Ta₂Nb₃Fe (space group Cm) | r2SCAN meta-GGA | isotropic Poisson ratio (VRH) 0.380 | longitudinal acoustic velocity (polycrystalline average) 4.555 km/s | vt (polycrystal) 2.004 km/s | θD from the mean sound velocity 262.2 K
Fe₆In₂Sn₃Pb (space group Imm2) | r2SCAN meta-GGA (remark: not the ground state) | isotropic Poisson ratio (VRH) 0.236 | longitudinal acoustic velocity (polycrystalline average) 4.228 km/s | vt (polycrystal) 2.485 km/s | θD from the mean sound velocity 309.5 K
CoCuPt₂NiAl₅ (space group Amm2) | r2SCAN meta-GGA | isotropic Poisson ratio (VRH) 0.351 | longitudinal acoustic velocity (polycrystalline average) 5.264 km/s | vt (polycrystal) 2.519 km/s | θD from the mean sound velocity 357.8 K
RhPdCuIn (space group F-43m) | HSE03 | isotropic Poisson ratio (VRH) 0.332